{"formula": "MgAl2O4 spinel", "sg": "Fd-3m", "case": "As on O's site", "xc": "DFT-HSE06", "remark": "a charge may not be stable; the host's gap may be too narrow; not checked against measurements", "(3+/2+) triple donor level above the valence band [eV]": 2.56, "(3+/2+) triple donor level below the conduction band [eV]": 4.62, "(2+/+) double donor level above the valence band [eV]": 2.62, "(2+/+) double donor level below the conduction band [eV]": 4.56}
{"formula": "alpha-antimony tritelluride", "case": "Ge-on-Te substitution (GeTe), at the 6c position, 3 × Sb at ⟨d⟩ = 3.00 Å", "xc": "HSE06 + a hydrogenic model with r2SCAN's band mass", "remark": "an unsure finite-size correction; spin-orbit coupling matters here, and is left out; this method missed its lab check", "acceptor ionization energy (0/-) [eV]": 0.00, "(0/-) acceptor level below the conduction band [eV]": 0.43, "(-/2-) double acceptor level above the valence band [eV]": 0.00, "(-/2-) double acceptor level below the conduction band [eV]": 0.43}
{"formula": "theta-aluminium oxide", "sg": "C2/m, #12", "case": "defect pair of interstitial H and an Al vacancy defect (Hᵢ–v_Al), ground-state configuration in each charge state", "xc": "DFT-HSE06", "remark": "not checked against measurements", "(-/2-) double acceptor level above the valence band [eV]": 1.87, "shift per unit pressure of the (-1/-2) defect level measured from the valence band edge, E_T − E_V [meV/GPa]": 7, "pressure coefficient of E_C − ε(-1/-2) [meV/GPa]": 39}
{"formula": "wurtzite aluminum nitride", "sg": "P6₃mc, #186", "case": "Co-on-Al substitution (CoAl), ground-state configuration in each charge state", "xc": "DFT-HSE06", "remark": "not checked against measurements", "(+/0) donor level above the valence band [eV]": 0.56, "shift per unit pressure of the (+1/0) defect level measured from the valence band edge, E_T − E_V [meV/GPa]": 4, "pressure coefficient of E_C − ε(+1/0) [meV/GPa]": 39}
{"formula": "beta-gallia", "case": "Te-on-O substitution (TeO), O site, CN = 4 (Ga), d_avg = 2.01 Å, M = 0 μB (q = +6), 1 μB (q = +5), metastable at q = +5", "xc": "DD-r2SCAN", "remark": "it has rearranged away from the named sites; the same atoms are lower as another defect; one charge is never the lowest (negative U); an unsure charge correction", "(6+/5+) transition level above the valence band [eV]": 2.55, "(6+/5+) transition level below the conduction band [eV]": 2.99}
{"formula": "A-lanthanum(III) oxide", "case": "Hf-on-La substitution (HfLa), ground-state configuration in each charge state", "xc": "DFT-HSE06", "remark": "not checked against measurements", "(+/-) transition level above the valence band [eV]": 4.90, "shift per unit pressure of the (+1/-1) defect level measured from the valence band edge, E_T − E_V [meV/GPa]": 0, "pressure coefficient of E_C − ε(+1/-1) [meV/GPa]": 5}
{"formula": "Sc_Mo point defect in suspended monolayer 2H-MoTe₂", "xc": "dielectric-dependent range-separated hybrid r2SCAN", "remark": "a charge is only barely stable; such values missed their lab check", "(+/0) donor level above the valence band [eV]": 0.08, "donor ionization energy (+/0) [eV]": 1.82, "charge-state transition energy E(+1/0) on the absolute vacuum scale [eV]": -5.31}
{"formula": "tetragonal ordered Ge₀.₂₅Si₀.₇₅", "sg": "P4̄m2, #115", "case": "Fe-on-Ge substitution (FeGe), alloy with an ordered atomic arrangement", "xc": "DD-RSH-CAM", "remark": "less sure for a partly filled d or f shell; this method missed its lab check", "acceptor ionization energy (0/-) [eV]": 0.61, "(0/-) acceptor level below the conduction band [eV]": 0.29}
{"formula": "3C-SiC", "sg": "F-43m", "case": "substitutional manganese on the carbon site", "xc": "r2SCAN with HSE06 band edges", "remark": "less sure for a partly filled d or f shell; this method missed its lab check", "(2+/+) double donor level above the valence band [eV]": 1.42, "(2+/+) double donor level below the conduction band [eV]": 0.81, "(+/0) donor level above the valence band [eV]": 2.06, "donor ionization energy (+/0) [eV]": 0.16}
{"formula": "monoclinic Al₇BN₈", "sg": "Cm, #8", "case": "H-on-N substitution (HN), chemically ordered alloy, host site 2a with 1 B/3 Al coordination, d_avg = 1.83 Å", "xc": "G₀W₀@r2SCAN + r2SCAN relaxation energies", "remark": "the host's gap may be too narrow; not converged with the cell's size; not checked against measurements", "(2+/0) transition level above the valence band [eV]": 3.26}
{"formula": "cubic indium sesquioxide", "case": "Cu-on-In substitution (CuIn), In site in a shell of 6 O, mean radius 2.18 Å, charge states +1 and 0 with net moments of 3 μB and 2 μB respectively", "xc": "DD-r2SCAN", "remark": "the spin is unsure; the host itself traps this carrier about as well", "(+/0) donor level above the valence band [eV]": 0.84, "donor ionization energy (+/0) [eV]": 2.68}
{"formula": "monoclinic ZrO2", "sg": "P21/c", "case": "Pt on Zr's site", "xc": "r2SCAN with HSE06 band edges", "remark": "spin-orbit coupling matters here, and is left out; less sure for a partly filled d or f shell; the host's gap may be too narrow", "(+/0) donor level above the valence band [eV]": 1.04, "donor ionization energy (+/0) [eV]": 4.17, "(0/2-) transition level above the valence band [eV]": 2.94, "(0/2-) transition level below the conduction band [eV]": 2.27}